## Si dangling bond (backed by two C and one N) with an added O near the nitrided SiO2/4H-SiC(11-20) interface, 0.7 Å into the 4H-SiC from interface 2
HISS results
remark: one site in one model; a lower structure may be missing; the same calculation in HSE06 missed its lab check
thermodynamic charge-state transition energy (0/-1) measured from the valence band top of 4H-SiC: 1.09 eV